At the r2SCAN+U level, TlNi$_{2}$SbO$_{6}$ (space group R3) shows an effective mass of electrons of 0.28 m0.